Calculated properties

Crystal & Space group & Case & Method & Remark & Formation energy E$_f$ [eV] \\
\hline
CrV$_6$Ge & Pm$\bar{3}$ & neutral germanium-on-chromium antisite defect (Ge$_\text{Cr}$), 32-atom host supercell, chemical potentials taken from the elemental phases & HSE06 & doubtful: it includes the strain energy of another functional's geometry & -3.04 \\
In$_2$Mg$_3$Ca$_3$ & P$\bar{6}$2m & neutral magnesium-on-indium antisite defect (Mg$_\text{In}$), 24-atom host supercell, chemical potentials taken from the elemental phases & r2SCAN & - & 1.12 \\
Al$_3$AgTi$_2$ & P3m1 & neutral titanium-on-silver antisite defect (Ti$_\text{Ag}$), 24-atom host supercell, chemical potentials taken from the elemental phases & AM05 & doubtful: it includes the strain energy of another functional's geometry & -0.03 \\
In$_8$PAs$_6$Sb & Cm & neutral antimony-on-arsenic antisite defect (Sb$_\text{As}$) (site 5 of 6), 32-atom host supercell, chemical potentials taken from the elemental phases & r2SCAN & - & 0.45 \\
TiHf$_2$S$_5$Se & - & neutral selenium-on-sulfur antisite defect (Se$_\text{S}$) (site 2 of 5) in a sheet, 27-atom host supercell, chemical potentials taken from the elemental phases & r2SCAN+D3(BJ)-ATM & - & 0.50 \\
SnZn$_5$La$_2$ & P2$_1$/m & neutral lanthanum self-interstitial (La$_\text{i}$), 32-atom host supercell, chemical potentials taken from the elemental phases & r2SCAN & - & 0.71 \\
In$_2$GaAlN$_4$ & Amm2, #38 & neutral V$_{\mathrm{Al}}$, supercell size: 32 atoms, reference: pure elements & r2SCAN+D3(BJ)-ATM & doubtful: it includes the strain energy of another functional's geometry & 8.84 \\
SrNiSnGe2 & I4mm, no. 107 & point defect Sn_Ge×, 25-atom cell, from the pure elements & PBEsol & - & 0.12 \\
AlSc$_2$Y$_3$N$_6$ & C2/m & neutral missing yttrium atom (V$_\text{Y}$) (site 1 of 2), 36-atom host supercell, chemical potentials taken from the elemental phases & MACE-MPA-0 (machine-learned potential) & - & 6.02 \\
Zn$_2$Cd$_3$Mg$_3$O$_8$ & Amm2 & neutral missing oxygen atom (V$_\text{O}$) (next to 2 Mg and 4 Zn), 32-atom host supercell, chemical potentials taken from the elemental phases & r2SCAN & doubtful: it includes the strain energy of another functional's geometry & 5.27 \\
Al$_2$In$_3$Sb$_5$ & Cm & neutral aluminum-on-indium antisite defect (Al$_\text{In}$) (site 1 of 2), 30-atom host supercell, chemical potentials taken from the elemental phases & PBEsol & - & -0.07 \\
CoHfYAs$_2$ & P6$_3$mc & neutral arsenic-on-hafnium antisite defect (As$_\text{Hf}$), 30-atom host supercell, chemical potentials taken from the elemental phases & SCAN & doubtful: it includes the strain energy of another functional's geometry & 2.97 \\